In2CuCa (Cmcm, #63) / r2SCAN / theoretical density: 6.26 g/cm3 / energy above the convex hull of competing phases: 39 meV/atom / cohesive energy per atom: 3.10 eV atom⁻¹ / DOS at the Fermi level: 0.28 per eV per atom